Computed values

At the transition-state theory on r2SCAN+rVV10 level, the reaction SiMe2(nOct)(NMe2) → SiMe2(nOct)* + NMe2* (SiMe2(nOct)(NMe2) = (dimethylamino)dimethyl(octyl)silane) on clean Mo(110) surface (cell footprint 1.54 nm², gas pressure set to 10 Pa) (remark: this method missed its lab check on sticking probabilities; crowded by its periodic images; with estimated vibrations) shows a log10 A (s⁻¹), reaction from the adsorbed state, 250 °C of 11.2 and a log10 of the first-order rate constant for reaction of the adsorbed species, in s⁻¹, at 250 °C of 6.7.

At the transition-state theory on r2SCAN+rVV10 level, the reaction HfCp(NMe2)3 → Hf(C5H5)(NMe2)2* + NMe2* (HfCp(NMe2)3 = (cyclopentadienyl)tris(dimethylamido)hafnium) at a full inhibitor layer of butanoic acid (bound by nPrCOOH → C4H7O2* + ½ H2; 6.3 per nm²), less one molecule per cell, on bare Ru(0001) (1.57 nm² cell, gas at 10 Pa) (remark: not checked against measurements; from a constrained structure, not a true saddle; with estimated vibrations) shows a log10 A (s⁻¹), reaction from the adsorbed state, 250 °C of 8.4 and a log10 of the first-order rate constant for reaction of the adsorbed species, in s⁻¹, at 250 °C of -46.5.

According to transition-state theory on r2SCAN+rVV10, the reaction [C6H4N3]* + Mo(CO)6 → [C6H4N3]Mo(CO)5* + CO at a full inhibitor layer of benzotriazole (bound by benzotriazole + OH* → C6H4N3* + H2O; 2.1 per nm²) on a-SiO2 slab with 4.1 surface OH per nm² (cell footprint 1.45 nm², gas pressure set to 10 Pa) (remark: not checked against measurements; an unconfirmed saddle; one patch of a glass that a learned potential made; the slab has a lower form; with estimated vibrations) has a log10 A (s⁻¹), reaction from the adsorbed state, 250 °C of 12.3 and a log10 of the first-order rate constant for reaction of the adsorbed species, in s⁻¹, at 250 °C of -2.4.

At the transition-state theory on r2SCAN+rVV10 level, the reaction Mo(CO)6 → MoC6O6(NH2)* (in which the surface's Si-N bond parts, with what it took from the surface in brackets) at a full inhibitor layer of butylamine (bound by BuNH2 → C4H11N*; 1.7 per nm²) on a-Si3N4 surface bearing 4.3 NH2 groups and 4.3 NH groups per nm² (cell footprint 1.16 nm², gas pressure set to 10 Pa) (remark: not checked against measurements; its edge-sharing tetrahedra may be unusually reactive; one patch of a glass that a learned potential made; the slab has a lower form; with estimated vibrations) shows a log10 A (s⁻¹), reaction from the adsorbed state, 250 °C of 10.1 and a log10 of the first-order rate constant for reaction of the adsorbed species, in s⁻¹, at 250 °C of 0.3.

At the transition-state theory on r2SCAN+rVV10 level, the reaction Mo(PhEt)2 → Mo(PhEt)* + PhEt* (Mo(PhEt)2 = bis(ethylbenzene)molybdenum) at a full inhibitor layer of butanal (bound by butanal → C4H7O* + ½ H2; 5.6 per nm²) on pristine (100) surface of TiN (cell footprint 1.78 nm², gas pressure set to 10 Pa) (remark: not checked against measurements; a structure isn't fully relaxed; a surface atom is drawn up, over an unknown barrier; from a constrained structure, not a true saddle; its electronic state is in doubt; the inhibitors move aside, over an unknown barrier; with estimated vibrations) shows a log10 A (s⁻¹), reaction from the adsorbed state, 250 °C of 12.8 and a log10 of the first-order rate constant for reaction of the adsorbed species, in s⁻¹, at 250 °C of -63.2.

At the transition-state theory on r2SCAN+rVV10 level, the reaction Hf(NEtMe)4 → HfC12H32N4(H)* (in which the surface's O-H bond parts, with what it took from the surface in brackets; Hf(NEtMe)4 = tetrakis(ethylmethylamido)hafnium) at a full inhibitor layer of butylphosphonic acid (bound by BuPO3H2 + OH* → PC4H10O3* + H2O; 3.3 per nm²) on a-HfO2 slab with 6.7 surface OH per nm² (cell footprint 1.19 nm², gas pressure set to 10 Pa) (remark: not checked against measurements; an unconfirmed saddle; one patch of a glass that a learned potential made; with estimated vibrations) shows a log10 A (s⁻¹), reaction from the adsorbed state, 250 °C of 9.4 and a log10 of the first-order rate constant for reaction of the adsorbed species, in s⁻¹, at 250 °C of -5.0.

According to transition-state theory on r2SCAN+rVV10, the reaction [C2H3O2]* + HfCp(NMe2)3 → NMe2* + [C2H3O2]Hf(C5H5)(NMe2)2* (HfCp(NMe2)3 = (cyclopentadienyl)tris(dimethylamido)hafnium) at a full inhibitor layer of acetic acid (bound by AcOH → C2H3O2* + ½ H2; 6.7 per nm²) on clean Cu(111) surface (cell footprint 1.48 nm², gas pressure set to 10 Pa) (remark: not checked against measurements; a surface atom is drawn up, over an unknown barrier; from a constrained structure, not a true saddle; with estimated vibrations) has a log10 A (s⁻¹), reaction from the adsorbed state, 250 °C of 12.7 and a log10 of the first-order rate constant for reaction of the adsorbed species, in s⁻¹, at 250 °C of -12.4.

According to transition-state theory on r2SCAN+rVV10, the reaction O-H* + Ti(NMe2)4 → O-Ti(NMe2)3* + HNMe2 (Ti(NMe2)4 = tetrakis(dimethylamido)titanium) at a full inhibitor layer of butanethiol (bound by BuSH + OH* → C4H9S* + H2O; 2.7 per nm²) on a-TiO2 slab with 4.1 surface OH per nm² (cell footprint 1.46 nm², gas pressure set to 10 Pa) (remark: not checked against measurements; a lower path may exist; a surface atom is drawn up, over an unknown barrier; from a constrained structure, not a true saddle; one patch of a glass that a learned potential made; the top may be a constrained point on the way into the layer; with estimated vibrations) has a log10 A (s⁻¹), reaction from the adsorbed state, 250 °C of 13.1 and a log10 of the first-order rate constant for reaction of the adsorbed species, in s⁻¹, at 250 °C of 2.4.

At the transition-state theory on r2SCAN+rVV10 level, the reaction O-H* + MoCl5 → O-MoCl4* + HCl at a full inhibitor layer of dichlorodimethylsilane (bound by SiMe2Cl2 + H* → SiC2H6Cl* + HCl; 3.6 per nm²) on a-Al2O3 slab with 7.2 surface OH per nm² (cell footprint 1.11 nm², gas pressure set to 10 Pa) (remark: not checked against measurements; from a constrained structure, not a true saddle; one patch of a glass that a learned potential made; the slab has a lower form; with estimated vibrations) shows a log10 A (s⁻¹), reaction from the adsorbed state, 400 °C of 10.3 and a log10 of the first-order rate constant for reaction of the adsorbed species, in s⁻¹, at 400 °C of -24.7.

According to transition-state theory on r2SCAN+rVV10, the reaction [C4H10O3P]* + MoOCl4 → Cl* + [C4H10O3P]MoOCl3* at a full inhibitor layer of butylphosphonic acid (bound by BuPO3H2 → PC4H10O3* + ½ H2; 5.4 per nm²), less one molecule per cell, on clean W(110) surface (cell footprint 1.48 nm², gas pressure set to 10 Pa) (remark: not checked against measurements; each molecule is taken to wait as the bound ion; from a constrained structure, not a true saddle; the adsorbed precursor is ionized, so this holds only at about one per cell; the reference layer relaxed to a lower form; with estimated vibrations) has a log10 A (s⁻¹), reaction from the adsorbed state, 400 °C of 11.8 and a log10 of the first-order rate constant for reaction of the adsorbed species, in s⁻¹, at 400 °C of 2.8.

At the transition-state theory on r2SCAN+rVV10 level, the reaction MoCp2H2 → MoH(C5H5)2* + H* (opening one of the surface's Si-Si bonds; MoCp2H2 = bis(cyclopentadienyl)dihydridomolybdenum) on H/Si(100)-(2×1) at one H per dimer atom (cell footprint 1.18 nm², gas pressure set to 10 Pa) (remark: this method missed its lab check on sticking probabilities) shows a log10 A (s⁻¹), reaction from the adsorbed state, 250 °C of 12.2 and a log10 of the first-order rate constant for reaction of the adsorbed species, in s⁻¹, at 250 °C of -2.1.

At the transition-state theory on r2SCAN+rVV10 level, the reaction O-H* + Ru(EtCp)2 → O-Ru(EtCp)* + EtCpH (Ru(EtCp)2 = bis(ethylcyclopentadienyl)ruthenium) at a full inhibitor layer of butylphosphonic acid (bound by BuPO3H2 + OH* → PC4H10O3* + H2O; 4.5 per nm²) on hydroxylated monoclinic ZrO2(-111), with 4.5 bridging OH per nm² (1.33 nm² cell, gas at 10 Pa) (remark: not checked against measurements; from a constrained structure, not a true saddle; the reference layer relaxed to a lower form; with estimated vibrations) shows a log10 A (s⁻¹), reaction from the adsorbed state, 250 °C of 12.5 and a log10 of the first-order rate constant for reaction of the adsorbed species, in s⁻¹, at 250 °C of -82.9.